Simulation summary

crystal  space group  case  theory  cubic-to-harmonic force ratio in percent at classical thermal displacements  four-phonon scattering as a percentage of all scattering of heat-carrying phonons  tunnelling contribution as a percentage of thermal conductivity
YPaSe4  C2/m  at 300 K  r2SCAN+rVV10  19  11  1
CrN<sub>2</sub> (chromium dinitride)  P-6m2  300 K  r²SCAN  10  1  0.00
LaUO<sub>2</sub>Cl<sub>2</sub>  P4mm  600 K  r2SCAN+U  20  14  15
Ti<sub>2</sub>Ni<sub>2</sub>AlSb  I-42d  300 K  r²SCAN  13  2  2
kesterite Ag<sub>2</sub>ZnGeSe<sub>4</sub>  -  300 K  r²SCAN  23  33  23
Co4Nb2O9  P-3c1  at 600 K  r2SCAN+U  24  15  35
Al(TeO<sub>3</sub>)F  P2<sub>1</sub>/c  300 K  r²SCAN  13  3  5
Ho<sub>3</sub>GaS<sub>6</sub>  Cmc2<sub>1</sub>  300 K  r²SCAN  18  5  6
KCr<sub>3</sub>S<sub>5</sub>  C2/m  600 K  r²SCAN  23  21  11
Cr<sub>2</sub>GaC (chromium gallium carbide)  P6<sub>3</sub>/mmc  600 K  r²SCAN  20  12  2
B2 PdCu  Pm-3m  300 K  r²SCAN  20  9  2
π-erbium orthoborate  -  300 K  r²SCAN  12  7  7